| compound | space group | functional | remark | E_mix (ref. HfGa3 and HfAl3, both I4/mmm) [meV/atom] |
|---|---|---|---|---|
| ordered HfAl0.5Ga2.5 | Cmmm, #65 | HSE | doubtful: it includes the strain energy of another functional's geometry | 17.63 |